Compound	Space group	Case	Functional	Remark	Segregation energy to the dislocation for charge state 0, sign chosen so that positive means attraction [eV]
gallium monoarsenide	No. 216	substitutional Ni on the Ga site at the Ga core of the undissociated 60° dislocation, Burgers vector 1/2⟨110⟩, line along ⟨110⟩, glide plane (111), core structure: glide set, with a 5/7 ring and a single period, one defect per 16.0 Å of line	DFT-r2SCAN	this method missed its lab check in Si	0.76